tetragonal ordered Mg$_{0.5}$Zn$_{0.5}$O [P-4m2] by r²SCAN → formation energy from the elements -2.2 eV atom⁻¹
orthorhombic strontium calcium manganese phosphide SrCaMn$_{4}$P$_{4}$ [Cmmm] by LDA (remark: doubtful: it includes the strain energy of another functional's geometry) → formation energy from the elements -0.8 eV atom⁻¹
orthorhombic lead cadmium telluride PbCdTe$_{2}$ [Pmc2$_{1}$] by r²SCAN → formation energy from the elements -0.4 eV atom⁻¹
orthorhombic sodium copper arsenide Na$_{2}$CuAs [Cmcm] by PET-OMat-S (machine-learned potential) → formation energy from the elements -0.4 eV atom⁻¹